According to r2SCAN + SOC, free holes in Ba2LaSnS5 in Cmc21 (remark: The undoped crystal's own electrons and holes change the coefficient by 10 μV/K or more up to 10²¹ per cm³ at 300 K, up to 10²¹ at 600 K and up to 10²¹ at 900 K, and the second set's often at heavier doping and lower temperature too. Those values, of which some even have their sign reversed, hang on the overlap, and on giving electrons and holes the same relaxation time. r2SCAN can close a real gap. HSE06 gives these bands no gap) has a Seebeck coefficient at 300 K (doping 1e+18 per cm³) of 2 μV/K, a Seebeck coefficient at 300 K (doping 1e+19 per cm³) of 3 μV/K, a Seebeck coefficient at 300 K (doping 1e+20 per cm³) of 1 μV/K and a Seebeck coefficient at 300 K (doping 1e+21 per cm³) of -2 μV/K.

At the HSE06 + SOC level, free holes in Cu2CdSiSe4 in I-42m shows a Seebeck coefficient at 300 K (doping 1e+18 per cm³) of 518 μV/K, a Seebeck coefficient at 300 K (doping 1e+19 per cm³) of 324 μV/K, a Seebeck coefficient at 300 K (doping 1e+20 per cm³) of 154 μV/K and a Seebeck coefficient at 300 K (doping 1e+21 per cm³) of 63 μV/K.

According to r2SCAN + SOC, free carriers (electrons) in MgAl2Cl8 in C2/c has a Seebeck coefficient at 300 K (doping 1e+18 per cm³) of -397 μV/K, a Seebeck coefficient at 300 K (doping 1e+19 per cm³) of -207 μV/K and a Seebeck coefficient at 300 K (doping 1e+20 per cm³) of -66 μV/K.

At the r2SCAN + SOC level, free carriers (electrons) in Ca2MoO5 in C2 (remark: The electrons are so heavy that they may hop rather than move in bands, which the calculation assumes) shows a Seebeck coefficient at 300 K (doping 1e+18 per cm³) of -759 μV/K, a Seebeck coefficient at 300 K (doping 1e+19 per cm³) of -561 μV/K, a Seebeck coefficient at 300 K (doping 1e+20 per cm³) of -366 μV/K and a Seebeck coefficient at 300 K (doping 1e+21 per cm³) of -190 μV/K.

According to HSE06 + SOC, electrons in α-TiNI in Pmmn has a Seebeck coefficient at 300 K (doping 1e+18 per cm³) of -453 μV/K, a Seebeck coefficient at 300 K (doping 1e+19 per cm³) of -256 μV/K and a Seebeck coefficient at 300 K (doping 1e+20 per cm³) of -73 μV/K.

At the HSE06 + SOC level, free holes in Sn2IF3 in Cmcm shows a Seebeck coefficient at 300 K (doping 1e+18 per cm³) of 457 μV/K, a Seebeck coefficient at 300 K (doping 1e+19 per cm³) of 264 μV/K, a Seebeck coefficient at 300 K (doping 1e+20 per cm³) of 105 μV/K and a Seebeck coefficient at 300 K (doping 1e+21 per cm³) of 77 μV/K.

According to r2SCAN + SOC, free holes in HfZrGe2O8 in I-4m2 has a Seebeck coefficient at 300 K (doping 1e+18 per cm³) of 700 μV/K, a Seebeck coefficient at 300 K (doping 1e+19 per cm³) of 502 μV/K, a Seebeck coefficient at 300 K (doping 1e+20 per cm³) of 310 μV/K and a Seebeck coefficient at 300 K (doping 1e+21 per cm³) of 148 μV/K.

According to HSE06 + SOC, free carriers (electrons) in Cd2SnSiAs4 in I-4 has a Seebeck coefficient at 300 K (doping 1e+18 per cm³) of -156 μV/K and a Seebeck coefficient at 300 K (doping 1e+19 per cm³) of -48 μV/K.

At the HSE06 + SOC level, free carriers (electrons) in cubic AgNbO3 shows a Seebeck coefficient at 300 K (doping 1e+18 per cm³) of -580 μV/K, a Seebeck coefficient at 300 K (doping 1e+19 per cm³) of -383 μV/K, a Seebeck coefficient at 300 K (doping 1e+20 per cm³) of -198 μV/K and a Seebeck coefficient at 300 K (doping 1e+21 per cm³) of -62 μV/K.

According to HSE06 + SOC, electrons in CaHfO3 in R-3 has a Seebeck coefficient at 300 K (doping 1e+18 per cm³) of -401 μV/K, a Seebeck coefficient at 300 K (doping 1e+19 per cm³) of -211 μV/K, a Seebeck coefficient at 300 K (doping 1e+20 per cm³) of -72 μV/K and a Seebeck coefficient at 300 K (doping 1e+21 per cm³) of -93 μV/K.

At the r2SCAN + SOC level, free holes in Ba2YInO5 in Cmc21 (remark: The holes are so heavy that they may hop rather than move in bands, which the calculation assumes) shows a Seebeck coefficient at 300 K (doping 1e+18 per cm³) of 691 μV/K, a Seebeck coefficient at 300 K (doping 1e+19 per cm³) of 494 μV/K, a Seebeck coefficient at 300 K (doping 1e+20 per cm³) of 302 μV/K and a Seebeck coefficient at 300 K (doping 1e+21 per cm³) of 145 μV/K.

At the r2SCAN + SOC level, free holes in CaCuSF in P4/nmm shows a Seebeck coefficient at 300 K (doping 1e+18 per cm³) of 670 μV/K, a Seebeck coefficient at 300 K (doping 1e+19 per cm³) of 472 μV/K, a Seebeck coefficient at 300 K (doping 1e+20 per cm³) of 276 μV/K and a Seebeck coefficient at 300 K (doping 1e+21 per cm³) of 91 μV/K.

At the r2SCAN + SOC level, free carriers (electrons) in Ag2PdO2 in Immm (remark: The undoped crystal's own electrons and holes change the coefficient by 10 μV/K or more up to 10¹⁸ per cm³ at 300 K, up to 10¹⁹ at 600 K and up to 10²⁰ at 900 K, and the second set's often at heavier doping and lower temperature too. Those values hang on the gap, and on giving electrons and holes the same relaxation time. r2SCAN usually makes a gap too narrow. HSE06 gives these bands a gap of 1.10 eV) shows a Seebeck coefficient at 300 K (doping 1e+18 per cm³) of -398 μV/K, a Seebeck coefficient at 300 K (doping 1e+19 per cm³) of -285 μV/K, a Seebeck coefficient at 300 K (doping 1e+20 per cm³) of -132 μV/K and a Seebeck coefficient at 300 K (doping 1e+21 per cm³) of -36 μV/K.

At the HSE06 + SOC level, free holes in HfTiS4 in P2/m shows a Seebeck coefficient at 300 K (doping 1e+18 per cm³) of 571 μV/K, a Seebeck coefficient at 300 K (doping 1e+19 per cm³) of 373 μV/K, a Seebeck coefficient at 300 K (doping 1e+20 per cm³) of 183 μV/K and a Seebeck coefficient at 300 K (doping 1e+21 per cm³) of 50 μV/K.

At the r2SCAN + SOC level, holes in YBiO4 in I41/a (remark: The undoped crystal's own electrons and holes change the coefficient by 10 μV/K or more up to 10¹⁸ per cm³ at 900 K, and the second set's often at heavier doping and lower temperature too. Those values hang on the gap, and on giving electrons and holes the same relaxation time. r2SCAN usually makes a gap too narrow. HSE06 gives these bands a gap of 2.52 eV) shows a Seebeck coefficient at 300 K (doping 1e+18 per cm³) of 816 μV/K, a Seebeck coefficient at 300 K (doping 1e+19 per cm³) of 618 μV/K, a Seebeck coefficient at 300 K (doping 1e+20 per cm³) of 421 μV/K and a Seebeck coefficient at 300 K (doping 1e+21 per cm³) of 228 μV/K.

According to r2SCAN + SOC, free holes in (NH4)2SrFe(CN)6·2H2O in C2/c (remark: The holes are so heavy that they may hop rather than move in bands, which the calculation assumes) has a Seebeck coefficient at 300 K (doping 1e+18 per cm³) of 722 μV/K, a Seebeck coefficient at 300 K (doping 1e+19 per cm³) of 523 μV/K, a Seebeck coefficient at 300 K (doping 1e+20 per cm³) of 327 μV/K and a Seebeck coefficient at 300 K (doping 1e+21 per cm³) of 145 μV/K.

At the HSE06 + SOC level, free carriers (electrons) in Ba2BiScO5 in Cmc21 shows a Seebeck coefficient at 300 K (doping 1e+18 per cm³) of -610 μV/K, a Seebeck coefficient at 300 K (doping 1e+19 per cm³) of -412 μV/K, a Seebeck coefficient at 300 K (doping 1e+20 per cm³) of -218 μV/K and a Seebeck coefficient at 300 K (doping 1e+21 per cm³) of -62 μV/K.

According to r2SCAN + SOC, free carriers (electrons) in pyrochlore Lu2Ge2O7 has a Seebeck coefficient at 300 K (doping 1e+18 per cm³) of -351 μV/K, a Seebeck coefficient at 300 K (doping 1e+19 per cm³) of -167 μV/K and a Seebeck coefficient at 300 K (doping 1e+20 per cm³) of -47 μV/K.

According to r2SCAN + SOC, holes in SnGeO3 in P21/c has a Seebeck coefficient at 300 K (doping 1e+18 per cm³) of 573 μV/K, a Seebeck coefficient at 300 K (doping 1e+19 per cm³) of 376 μV/K, a Seebeck coefficient at 300 K (doping 1e+20 per cm³) of 191 μV/K and a Seebeck coefficient at 300 K (doping 1e+21 per cm³) of 52 μV/K.

According to r2SCAN + SOC, free holes in MgB9N in R-3m has a Seebeck coefficient at 300 K (doping 1e+18 per cm³) of 586 μV/K, a Seebeck coefficient at 300 K (doping 1e+19 per cm³) of 389 μV/K, a Seebeck coefficient at 300 K (doping 1e+20 per cm³) of 200 μV/K and a Seebeck coefficient at 300 K (doping 1e+21 per cm³) of 60 μV/K.

According to HSE06 + SOC, free holes in Sr2GeN2 in Cmce has a Seebeck coefficient at 300 K (doping 1e+18 per cm³) of -7 μV/K, a Seebeck coefficient at 300 K (doping 1e+19 per cm³) of 19 μV/K, a Seebeck coefficient at 300 K (doping 1e+20 per cm³) of 60 μV/K and a Seebeck coefficient at 300 K (doping 1e+21 per cm³) of 22 μV/K.

At the r2SCAN + SOC level, free holes in ZnSnAsP in I212121 (remark: The undoped crystal's own electrons and holes change the coefficient by 10 μV/K or more up to 10¹⁸ per cm³ at 900 K, and the second set's often at heavier doping and lower temperature too. Those values hang on the gap, and on giving electrons and holes the same relaxation time. r2SCAN usually makes a gap too narrow. HSE06 gives these bands a gap of 1.13 eV) shows a Seebeck coefficient at 300 K (doping 1e+18 per cm³) of 446 μV/K, a Seebeck coefficient at 300 K (doping 1e+19 per cm³) of 260 μV/K, a Seebeck coefficient at 300 K (doping 1e+20 per cm³) of 117 μV/K and a Seebeck coefficient at 300 K (doping 1e+21 per cm³) of 42 μV/K.

According to HSE06 + SOC, free holes in BaPtSi in P213 has a Seebeck coefficient at 300 K (doping 1e+18 per cm³) of 7 μV/K, a Seebeck coefficient at 300 K (doping 1e+19 per cm³) of 7 μV/K, a Seebeck coefficient at 300 K (doping 1e+20 per cm³) of 7 μV/K and a Seebeck coefficient at 300 K (doping 1e+21 per cm³) of 6 μV/K.

At the r2SCAN + SOC level, electrons in rock-salt CaO in Fm-3m shows a Seebeck coefficient at 300 K (doping 1e+18 per cm³) of -531 μV/K, a Seebeck coefficient at 300 K (doping 1e+19 per cm³) of -334 μV/K, a Seebeck coefficient at 300 K (doping 1e+20 per cm³) of -152 μV/K and a Seebeck coefficient at 300 K (doping 1e+21 per cm³) of -40 μV/K.